| formula | symmetry | case | method | remark | result | expt. |
|---|---|---|---|---|---|---|
| VSnS₄ | P3m1 | - | r2SCAN+rVV10 | - | total magnetic moment per atom 0.17 μB per atom | - |
| ordered Zr₀.₅Ti₀.₅O₂ | Pc | -1.2% (010) biaxial strain | DFT (LDA) | - | total energy per atom referenced to zero strain 3.246 meV per atom; ⟨σ_∥⟩ (tension positive) -3.988 GPa | - |
| NbMo3Se2Te6 | Imm2 | - | vdW-DF-cx | - | calculated band-gap energy 0.00 eV | - |
| ordered Mg₀.₂₅Zn₀.₇₅S | P3m1 | +3% (0001) biaxial strain | MACE-MPA-0+D3(BJ) (machine-learned potential) | - | lowest q = 0 optical phonon frequency ν_opt (minus sign if imaginary) 52.75 cm^-1 | - |
| LaGa6 | Pm-3m | - | DFT (LDA) | - | heat of formation 0.31 eV per atom | - |
| Mg₃S₂Se | P3m1 | - | DFT (LDA) | - | ρ 2.606 g cm⁻³; average distance from each atom to its closest neighbor 2.439 Å; a 4.016 Å; c-axis lattice parameter 9.853 Å; average Mg-site bond length (4 nearest neighbors) 2.462 Å | - |
| MnFePtNi₅ | Imma | - | DFT-PBEsol | - | N(E) within ~0.4 eV of E_F 0.842 states/eV per atom; spin polarisation of the electronic states near the Fermi level -19.25 %; largest local magnetic moment (spin contribution) 3.292 Bohr magnetons; relative energy E_rel (reference: Amm2 ordering) -0.825 meV per atom | - |
| ordered Mg₀.₈Cd₀.₂O | R3̄m | - | DFT-r2SCAN | doubtful | orientationally averaged effective hole mass (harmonic average) 1.014 m0 | - |
| ordered Na₀.₅Li₁.₅Se | Cmme | - | DFT-PBE | doubtful | orientationally averaged effective hole mass (harmonic average) 2.041 m0 | - |
| MgHgZnS₃ | P3m1 | -2.4% (0001) biaxial strain | DFT-PBEsol | - | lowest q = 0 optical phonon frequency ν_opt (minus sign if imaginary) 27.38 cm^-1 | - |
| ordered GaTe₀.₅Se₀.₅ | P6̄m2 | -1.2% (0001) biaxial strain | PBE+D3(BJ) | - | strain component in the direction normal to (0001) 0.832 % | - |
| W2RuIrO8 | Cmm2 | - | revTPSS | doubtful | N(E) within ~0.4 eV of E_F 0.330 states/eV per atom | - |
| MnBr₂ | C2/m | pressurized to 1.5 GPa | rev-vdW-DF2 | - | largest local magnetic moment (spin contribution) 4.350 Bohr magnetons | MnBr2 (CdI2 type, P-3m1) at ambient pressure: ordered moment = 5 μB (for Mn) |
| B₂NSb | P6̄m2 | - | DFT-r2SCAN | doubtful: it includes the strain energy of another functional's geometry | heat of formation 1.62 eV per atom | - |
| Gd₂Cu₆As₅ | I4/mmm | - | PBE+U | - | a 3.921 Å; c-axis lattice parameter 29.65 Å | - |
| VCo2Si6 | P-3m1 | - | MACE-MPA-0 (machine-learned potential) | - | bulk modulus 134 GPa | - |
| anti-CdCl2-type Cs₂O | R3̄m | -1% (0001) biaxial strain | DFT-PBEsol | - | lowest q = 0 optical phonon frequency ν_opt (minus sign if imaginary) 51.00 cm^-1; mean clamped-ion dielectric constant 4.712; mean long-wavelength refractive index 2.171 | - |
| TiWO₅ | Pmn2₁ | under uniaxial strain of +2% in the [010] direction | PET-OMAD-S (machine-learned potential) | - | V/N 13.2 Å³/atom | - |
| delta-AuSn | P63/mmc | +3% biaxial strain in the (10-10) plane | PET-OMat-S (machine-learned potential) | - | total energy per atom referenced to zero strain 9.775 meV per atom; ⟨σ_∥⟩ (tension positive) 2.054 GPa | - |
| YAlN₂ | P3m1 | - | DFT-PBEsol | - | calculated band-gap energy 1.91 eV | - |
| MgCd₂O₃ | P3m1 | - | CHGNet 0.3.0 (machine-learned potential) | - | G_Hill 13.74 GPa; Young's modulus (Voigt–Reuss–Hill average) 39.16 GPa; elastic constant C11 111.1 GPa; elastic constant C12 72.73 GPa; elastic constant C13 71.59 GPa; elastic constant C33 139.6 GPa | - |
| CoIn₃ | P4₂/mnm | constrained to the RhIn₃ lattice | DFT (LDA) | - | N(E) within ~0.4 eV of E_F 0.508 states/eV per atom | - |
| cubic perovskite CsGeI₃ | - | constrained to the RbGeI₃ lattice | DFT-HSE06 | - | calculated band-gap energy 0.50 eV | unstrained CsGeI3 (R3m): band gap = 1.6 eV |
| GaBNP | P3m1 | at 5 GPa | GW (G0W0@PBE) | - | calculated band-gap energy 1.48 eV | - |
| ordered PdGe₀.₅Si₀.₅ | Pm | - | DFT-PBE | - | ρ 8.487 g cm⁻³; average distance from each atom to its closest neighbor 2.527 Å; a 6.201 Å; b 3.428 Å; c-axis lattice parameter 8.665 Å; β (conventional cell) 92.36 deg | - |
| PtSSe | C2/m | -0.5% uniaxial strain along [001] | PBE+D3(BJ) | - | largest S–ligand distance in the first coordination shell 2.410 Å; strain averaged over the two transverse directions 0.220 % | - |
| ordered Mg₀.₅Zn₀.₅Te | P3m1 | +2% (0001) biaxial strain, out-of-plane dimension fixed | PET-OMat-S (machine-learned potential) | - | total energy per atom referenced to zero strain 6.541 meV per atom; ⟨σ_∥⟩ (tension positive) 1.583 GPa | - |
| MoSSe | - | sheet | r2SCAN+rVV10 | doubtful | E_vac − E_CBM 4.56 eV | - |
| 4H-SiC | P63mc | -3% uniaxial strain along [0001], other dimensions held | DFT-PBEsol | - | static relative permittivity 10.4 | unstrained SiC (4H, P63mc): static permittivity = 10.2 |
| In2GaPAs2 | P3m1 | - | DFT-PBE | - | V/N 26.7 Å³/atom | - |
| TiSiC2 | R3m | - | DFT-r2SCAN | - | calculated band-gap energy 1.55 eV | - |
| CuZn₄O₅ | R3m | - | BLYP | - | total magnetic moment per atom 0.00 μB per atom | - |